compound & space group & method & net magnetic moment μ [μB per atom] \\
\hline
Fe7Al & Fm-3m & OFR2 & 2.16 \\